Calculations on monoclinic ScHf$_5$N$_5$ in C2/m with r2SCAN yield a heat of formation of -1.82 eV per atom.

Calculations on orthorhombic Mo$_3$Si$_5$B in Cmcm with r2SCAN yield a heat of formation of -0.41 eV per atom.